Simulation summary

formula	case	theory	remark	saturation coverage (until sites run out or further molecules gain over 0.5 eV less than the first) [molecules per nm²]
Si(100)-(2×1) with two H per dimer, one on each dimer atom	inhibitor layer of ethanol (bound by EtOH → C2H5O* + H*, opening a bond of the surface), A = 1.18 nm² per cell	ωB97M-V//r2SCAN+rVV10	r2SCAN+rVV10 missed its lab check on layers' densities and losses; this layer may not form	3.4